DFT (PBEsol) run on AlB3As4 (space group R3m) (remark: without LO-TO splitting) finished: maximum zone-center phonon frequency (no LO-TO splitting) = 674 cm^-1
DFT (PBEsol) run on TiMo3CN3 (space group P3m1) (remark: without LO-TO splitting) finished: maximum zone-center phonon frequency (no LO-TO splitting) = 697 cm^-1
DFT (r2SCAN) run on W2GaC (space group R3m), same cell size and shape as V2GaC (remark: without LO-TO splitting) finished: maximum zone-center phonon frequency (no LO-TO splitting) = 794 cm^-1
DFT (PBEsol) run on HfNbV2N4 (space group P3m1) (remark: without LO-TO splitting) finished: maximum zone-center phonon frequency (no LO-TO splitting) = 690 cm^-1
DFT (r2SCAN) run on Sr4SbTe2Cl (space group I4/mmm), (100) in-plane biaxial strain of -2.4% (remark: without LO-TO splitting) finished: maximum zone-center phonon frequency (no LO-TO splitting) = 159 cm^-1
rVV10 run on CuSnS3 (space group R-3), uniaxial strain ∥ [0001]: -1.5% (remark: without LO-TO splitting) finished: maximum zone-center phonon frequency (no LO-TO splitting) = 321 cm^-1
DFT (PBEsol) run on Na2InScS4 (space group P-3m1) (remark: without LO-TO splitting) finished: maximum zone-center phonon frequency (no LO-TO splitting) = 357 cm^-1
WC run on ordered Cs1.5Li1.5As (space group R-3m) (remark: without LO-TO splitting) finished: maximum zone-center phonon frequency (no LO-TO splitting) = 497 cm^-1
PET-OMat-S (machine-learned potential) run on W2Nb (space group Cmmm) (remark: without LO-TO splitting) finished: maximum zone-center phonon frequency (no LO-TO splitting) = 252 cm^-1
hybrid DFT (HSE06) run on CuAg2In (space group I4/mmm) (remark: without LO-TO splitting) finished: maximum zone-center phonon frequency (no LO-TO splitting) = 158 cm^-1
PET-OMAD-S+D3(BJ) (machine-learned potential) run on HfSiC2 (space group P3m1) (remark: without LO-TO splitting) finished: maximum zone-center phonon frequency (no LO-TO splitting) = 794 cm^-1
MACE-MPA-0 (machine-learned potential) run on CaVZnF6 (space group P312), (0001) plane strained biaxially by +3.6%, remaining dimensions unchanged (remark: without LO-TO splitting) finished: maximum zone-center phonon frequency (no LO-TO splitting) = 383 cm^-1
r2SCAN+D3(BJ) run on Ti2MoS4Se2 (space group P-6m2) (remark: without LO-TO splitting) finished: maximum zone-center phonon frequency (no LO-TO splitting) = 410 cm^-1
PET-OMAD-S (machine-learned potential) run on HfTaC2 (space group Pmmn) (remark: without LO-TO splitting) finished: maximum zone-center phonon frequency (no LO-TO splitting) = 661 cm^-1
PET-OMat-S (machine-learned potential) run on Ru2HfGe2 (space group I4/mmm) (remark: without LO-TO splitting) finished: maximum zone-center phonon frequency (no LO-TO splitting) = 311 cm^-1
DFT (PBEsol) run on MnFe2 (space group Cmcm), (100) in-plane biaxial strain of -2.4% (remark: without LO-TO splitting) finished: maximum zone-center phonon frequency (no LO-TO splitting) = 351 cm^-1
DFT (r2SCAN) run on Cd5S2SeTe2 (space group I-4m2) (remark: without LO-TO splitting) finished: maximum zone-center phonon frequency (no LO-TO splitting) = 259 cm^-1
hybrid DFT (HSE06) run on InGa3P2Sb2 (space group Pm), uniaxial strain ∥ [100]: -1.5% (remark: without LO-TO splitting) finished: maximum zone-center phonon frequency (no LO-TO splitting) = 345 cm^-1
hybrid DFT (HSE06) run on InGa6P5As2 (space group R3m) (remark: without LO-TO splitting) finished: maximum zone-center phonon frequency (no LO-TO splitting) = 387 cm^-1
hybrid DFT (HSE06) run on Ni5SiAs (space group P4/mmm), uniaxial strain ∥ [001]: -1% (remark: without LO-TO splitting) finished: maximum zone-center phonon frequency (no LO-TO splitting) = 327 cm^-1
DFT (PBEsol) run on HfTiNbAu (space group P4mm) (remark: without LO-TO splitting) finished: maximum zone-center phonon frequency (no LO-TO splitting) = 244 cm^-1
DFT (r2SCAN) run on AcCuSeO6 (space group P312), on the lattice of AcCuTeO6 (remark: without LO-TO splitting) finished: maximum zone-center phonon frequency (no LO-TO splitting) = 671 cm^-1
DFT (r2SCAN) run on LaRuAs2 (space group R-3m) (remark: without LO-TO splitting) finished: maximum zone-center phonon frequency (no LO-TO splitting) = 215 cm^-1
GFN1-xTB (tight binding) run on Ge3C (space group P-4m2) (remark: without LO-TO splitting) finished: maximum zone-center phonon frequency (no LO-TO splitting) = 442 cm^-1